DFT results

[RPA@r2SCAN] MgSnN2 in Cm: formation energy per atom = -0.43 eV per atom
[hybrid DFT (HSE06)] PbTiS3 in Pm-3m (remark: doubtful): calculated bandgap = 0.25 eV
[MACE-MPA-0 (machine-learned potential)] Pt2Co3Cu3 in R-3m, superlattice with a 1 + 1 repeat: shear modulus (VRH average) = 76.61 GPa, Hill-averaged Young's modulus = 201.5 GPa, Poisson's ratio (Hill) = 0.315, aggregate compressional wave velocity V_P = 4.773 km/s, shear sound speed (polycrystalline) = 2.479 km/s, θ_D from elastic constants = 354.8 K
[DFT (PBEsol)] PdAg2Au2 in Pmmm, superlattice with a 1 + 1 repeat: density of states within about 0.4 eV of the Fermi energy = 0.319 states/eV per atom
[hybrid DFT (HSE06)] silver gallium sulfide in P3m1: formation energy per atom = -0.48 eV per atom [experiment: AgGaS2 (I-42d): formation enthalpy -302.8 kJ/mol (298 K, EMF)]
[PET-OMat-S (machine-learned potential)] Fe2Pd3Au in Cmmm: formation energy per atom = -0.07 eV per atom
[r2SCAN+D3(BJ)-ATM] RbHTe in P21/m: static ε_r = 5.3
[MVS] tin diselenide in I-42d: absorption edge at α = 10 μm⁻¹ = 2.877 eV, 589 nm reflectivity = 20.48 %, refractive index n (λ = 589 nm) = 2.653, extinction coefficient at 589 nm = 0.000, refractive index n (λ = 193 nm) = 1.934, extinction coefficient at 193 nm = 1.622 [experiment: SnSe2 (P-3m1): refractive index 2.88 (along c)]